Simulation summary

Cl-terminated α-cristobalite SiO2(101) (4.9 Cl nm⁻²), etch step (*O)3SiCl + HF(g) + NH3(g) → (*O)2SiClF + *OH + NH3(g) (HF breaking the Si-O back bond, with NH3 as the proton's relay), 1.63 nm² cell by HSE06-D3(BJ)//r2SCAN+rVV10 (remark: not checked against measurements; a better way to the gas may need less) -> desorption energy of the gas-phase product 0.62 eV
a-InGaZnO (In:Ga:Zn = 3:2:1), Zn atom (bonded to 4 O; 3.53 Å from the defect) at an O vacancy (charge 0; the missing O was bonded to 3 In; nearest metals In at 1.7 Å, In at 2.0 Å, In at 2.3 Å, Ga at 3.0 Å and Ga at 3.5 Å) by LAK on r2SCAN geometries (remark: such values missed their lab check; a learned potential made the glass; the sign means little, as η is near 1) -> ⁶⁷Zn quadrupole coupling constant (C_Q) -7.4 MHz
wurtzite AlN (P63mc), Au on Al's site, charge 0, spin 1, about C1 symmetry, nucleus: Al with 4 N at 1.86 to 1.89 Å, 3.25 Å from the atom with the most spin by HSE06 -> quadrupole coupling constant CQ(²⁷Al) -2.70 MHz, η 0.23, spin-up minus spin-down electron count in the atom's Voronoi cell 0.001 electrons, net s-electron spin within the atom's projector augmented-wave sphere -0.002 electrons, p-orbital spin population in the atom's PAW sphere -0.002 electrons, d-orbital spin population in the atom's PAW sphere 0.003 electrons
wolfram (W) (Im-3m), Cu randomly substituted for W, 12.0 per 100 lattice sites by PBEsol -> typical Cu–Cu nearest-neighbor distance 2.90 Å, typical interatomic distance from copper to the closest tungsten atom 2.67 Å, typical W–W nearest-neighbor distance 2.67 Å
encounter complex in the gas-phase protolytic reaction of NbF5 with PH3 yielding Nb(PH2)F4 and HF, singlet by ωB97X-D3(BJ) -> hydrogen–fluorine distance for the bond that the reaction forms 3.21 Å, Mayer bond order of the new H–F bond made by the reaction 0.00
iridium monosilicide (IrSi) (Pnma), freestanding 1.94 nm thick membrane with (100) surface orientation, made, 21 atomic layers, both faces Si-terminated and cut 1.00 Å above the next Ir layer by PBEsol on rescaled r2SCAN geometries (remark: this method missed its lab check on elements' work functions) -> work function Φ 5.01 eV
NiF2(110), reaction Ni(C2H5)2* → Ni vacancy + Ni(C2H5)2(g) at a top Ni atom (originally bonded to 5 F), 1.20 nm² cell by RPBE//r2SCAN+rVV10 (remark: not checked against measurements; electrons also move or pair) -> energy change on desorption of the etch product 0.08 eV
HfZrO4 (Pc), Al on Zr's site next to W on Hf's site, polar orthorhombic phase, Hf and Zr in alternate (001) planes, charge 0, spin 1/2, about C1 symmetry, nucleus: Hf with 7 O at 2.06 to 2.30 Å, 3.44 Å from the atom with the most spin by r2SCAN on HSE06 geometries -> spin-up minus spin-down electron count in the atom's Voronoi cell 0.004 electrons
HfO2 (monoclinic, (001) orientation) on SiO2 (amorphous), O atom (bonded to 4 Hf at 2.13 to 2.25 Å; 3.0 Å from the defect's centre; 2.7 Å into the monoclinic HfO2 from the interface) at an O vacancy (charge 0; 3.5 Å into the monoclinic HfO2 from the interface) in a stack by r2SCAN ΔSCF on HSE06 geometries (remark: atoms' shifts narrowly missed their lab check; one small model of the interface) -> ΔEB(O 1s) relative to the average inside defect-free monoclinic HfO2 0.47 eV
monoclinic hafnium(IV) oxide (P21/c), Ir on the Hf site, charge -2, spin 1/2, about C1 symmetry, nucleus: Hf with 7 O at 2.05 to 2.27 Å and 1 Ir at 2.85 Å, 2.85 Å from the atom with the most spin by DD-PBE0 on HSE06 geometries (remark: hardly checked against measurements for such a metal; this charge is never the stable one; the isotropic part lacks core polarization) -> ¹⁷⁷Hf isotropic hyperfine parameter a_iso -5.28 MHz, ¹⁷⁷Hf anisotropic hyperfine parameter b (A∥ = a + 2b) -0.43 MHz
amorphous-phase In2O3, O atom (bonded to 3 In; 3.79 Å from the defect) at an O vacancy (charge 0; the missing O was bonded to 4 In; nearest metals In at 1.7 Å, In at 2.2 Å, In at 2.3 Å, In at 2.6 Å and In at 3.8 Å) by r2SCAN (remark: such values missed their lab check; a learned potential made the glass; it may ionize in a larger cell; includes a lasting rearrangement of the glass) -> C_Q(¹⁷O) 4.62 MHz, quadrupole asymmetry parameter η 0.43
amorphous ternary oxide containing indium and gallium in a mole ratio of 1 to 5, Ga atom (bonded to 6 O; to 5 O without the defect; 3.58 Å from the defect) at interstitial H (charge -1; as a hydroxyl; nearest metals Ga at 2.3 Å, Ga at 2.5 Å, Ga at 2.6 Å, Ga at 2.7 Å and Ga at 2.7 Å) by r2SCAN (remark: not checked against measurements; a learned potential made the glass; metals trap two of the electrons, and in HSE06 such forms are almost never as stable as charge +1; includes a lasting rearrangement of the glass; without the cell's charged background, about 0.2 eV higher per unit of positive charge; with the core hole its sign may differ) -> Ga 1s BE shift (initial state only) vs. mean Ga BE of the defect-free film -0.02 eV, initial-state chemical shift of the Ga 1s XPS binding energy from the same atom's defect-free value -0.14 eV